{"compound": "PbRu2TiO6", "space_group": "R3, no. 146", "system": "gallium-for-lead substitution, 1 of 4 replaced", "method": "GGA-PBEsol", "substitution energy E_sub [eV]": -1.33}
{"compound": "Nb2AuC", "space_group": "R-3m, no. 166", "system": "neutral interstitial niobium, 28-atom supercell", "method": "r²SCAN", "maximum displacement of a host atom from its unrelaxed position [Å]": 0.925}
{"compound": "MgCo2As2", "space_group": "Fmmm, no. 69", "method": "r²SCAN", "near-Fermi-level density of states (DOS, window half-width ≈ 0.4 eV) [states/eV per atom]": 0.409, "spin polarisation of the electronic states near the Fermi level [%]": 12.41, "maximum site-projected spin moment [μ_B]": 0.740}
{"compound": "FePd3Ni4", "space_group": "I4/mmm, no. 139", "method": "HSE", "net magnetization [μ_B/atom]": 0.94}